r2SCAN-D4//ωB97X-D3(BJ) gives the reaction Si(NH2)4(g) + e⁻ → Si(NH2)3(g) + NH2⁺(g) + 2e⁻ (remark: not checked against measurements) a minimum energy thermochemically required for the reaction at 0 K of 15.62 eV. ωB97M-V//ωB97X-D3(BJ) predicts that the gas-phase dissociative ionization e⁻ + TaF5(SMe2) → TaF4(SMe2)⁺ + F + 2 e⁻ (remark: not checked against measurements) has a minimum energy thermochemically required for the reaction at 0 K of 12.60 eV. CCSD(T)//ωB97X-D3(BJ) gives the gas-phase dissociative electron attachment e⁻ + HNEt2 → CH3CH2NHCH2 + CH3⁻ (parent molecule: diethylamine) (remark: not checked against measurements) a minimum energy thermochemically required for the reaction at 0 K of 3.42 eV. B2GP-PLYP-D3(BJ)//ωB97X-D3(BJ) gives the ZrO⁻ + H dissociation channel of electron attachment to an isolated Zr(O)H molecule (remark: not checked against measurements) a minimum energy thermochemically required for the reaction at 0 K of 1.63 eV. r2SCAN-D4//ωB97X-D3(BJ) predicts that the RuH⁻ + H dissociation channel of electron attachment to an isolated RuH2 molecule (remark: not checked against measurements) has a minimum energy thermochemically required for the reaction at 0 K of 1.94 eV. B2GP-PLYP-D3(BJ)//ωB97X-D3(BJ) predicts that the SiF + H⁺ + 2e⁻ channel in the electron ionization of gas-phase SiHF (remark: not checked against measurements) has a minimum energy thermochemically required for the reaction at 0 K of 16.63 eV. CCSD(T)//ωB97X-D3(BJ) predicts that the FeF + O⁺ + 2e⁻ channel in the electron ionization of gas-phase FeOF (remark: not checked against measurements; a large triples correction; a ground state's spin is unsure) has a minimum energy thermochemically required for the reaction at 0 K of 18.12 eV. PBE0-D3(BJ)//ωB97X-D3(BJ) predicts that the gas-phase dissociative electron attachment e⁻ + Hf(vinyl)Cl3 → HfCl3 + C2H3⁻ (remark: not checked against measurements) has a minimum energy thermochemically required for the reaction at 0 K of 3.13 eV. PBE0-D3(BJ)//ωB97X-D3(BJ) gives the WO + S⁻ channel of DEA to gaseous WOS (remark: not checked against measurements; a ground state's spin is unsure) a minimum energy thermochemically required for the reaction at 0 K of 2.88 eV. r2SCAN-D4//ωB97X-D3(BJ) predicts that the gas-phase dissociative ionization e⁻ + BCl2(NHMe) → BCl2 + NHMe⁺ (rearranged) + 2 e⁻ (remark: not checked against measurements) has a minimum energy thermochemically required for the reaction at 0 K of 11.42 eV. ωB97M-V//ωB97X-D3(BJ) gives the gas-phase dissociative electron attachment e⁻ + HfCl2(OiPr) → HfCl2 + OiPr⁻ (remark: not checked against measurements) a minimum energy thermochemically required for the reaction at 0 K of 3.46 eV. CCSD(T)//ωB97X-D3(BJ) gives O-atom loss on electron ionization of gaseous IrOBr4 (products: IrBr4⁺ + O + 2 e⁻) (remark: not checked against measurements; some of this molecule's thresholds have a large triples correction) a minimum energy thermochemically required for the reaction at 0 K of 11.87 eV. r2SCAN-D4//ωB97X-D3(BJ) predicts that the gas-phase dissociative ionization e⁻ + iPrOH → CH3CH(CH2)OH + H⁺ + 2 e⁻ (parent molecule: isopropanol) has a minimum energy thermochemically required for the reaction at 0 K of 17.71 eV. ωB97M-V//ωB97X-D3(BJ) predicts that the gas-phase ion-pair formation e⁻ + InH(OMe)2 → InH(OMe)⁻ + OCH3⁺ (rearranged) + e⁻ (remark: not checked against measurements) has a minimum energy thermochemically required for the reaction at 0 K of 8.42 eV. PBE0-D3(BJ)//ωB97X-D3(BJ) predicts that the process e⁻ + AsCl2(NCO) → AsCl2 + NCO⁻ (dissociative attachment, gas phase) (remark: not checked against measurements) has a minimum energy thermochemically required for the reaction at 0 K of -0.19 eV. B2GP-PLYP-D3(BJ)//ωB97X-D3(BJ) gives the gas-phase ion-pair formation e⁻ + TiMeF → TiF⁺ + CH3⁻ + e⁻ (remark: not checked against measurements) a minimum energy thermochemically required for the reaction at 0 K of 9.65 eV.